Simulation summary

| Compound | System | Theory | Remark | Fermi contact contribution to the ⁵¹V hyperfine coupling [MHz] | ⁵¹V anisotropic hyperfine coupling constant b (A∥ = A_iso + 2b) [MHz] |
|---|---|---|---|---|---|
| anatase titania | vanadium-for-Ti substitution, charge 0, spin 1/2, about Cs symmetry, nucleus: V with 6 O at 1.77 to 2.08 Å, part of the defect and with the most spin | DD-PBE0 on HSE06 geometries | transition-metal guests' couplings missed their lab check; the orbital term is left out, and may be large | -128 | -109 |